First-principles data

* methylated a-SiO2 (SiOCH model) with 2.8 Si-CH3 and 1.4 OH per nm², reaction [C8H17O3P]H* + RuO4 → [C8H17O3P]ORuO2(OH)* at a full inhibitor layer of octylphosphonic acid (bound by OctPO3H2 + OH* → PC8H18O3* + H2O; 0.7 per nm²), in-plane cell area 1.45 nm²: r2SCAN+rVV10 (remark: one patch of a glass that a learned potential made; the slab may have a lower form) Bader charge of the reacting C atom at the transition state -0.09 e, Bader charge of the reacting H atom at the transition state 0.34 e
* bare Ru(0001) surface, reaction Ru(cymene)(chd) → C16H21Ru* + H* (by C-H scission; Ru(cymene)(chd) = (1,3-cyclohexadiene)(p-cymene)ruthenium) at a full inhibitor layer of acetic acid (bound by AcOH → C2H3O2* + ½ H2; 7.6 per nm²), less one molecule per cell,, in-plane cell area 1.57 nm²: r2SCAN+rVV10 Bader charge of the reacting C atom at the transition state -0.13 e, Bader charge of the reacting H atom at the transition state 0.02 e